Formula; Symmetry; Method; Result
NiPt₃Se₈; R3̄m; r2SCAN+D3(BJ); "a-axis length 7.297 angstrom; lattice constant c 16.91 angstrom; mass per unit volume 8.152 g/cc; mean nearest-neighbor separation 2.446 angstrom"
AsCCl; I4mm; r2SCAN+D3(BJ); "elastic stiffness constant C11 3.58 GPa; elastic stiffness constant C12 5.33 GPa; elastic stiffness constant C13 1.12 GPa; elastic stiffness constant C33 13.74 GPa; elastic stiffness constant C44 -1.35 GPa"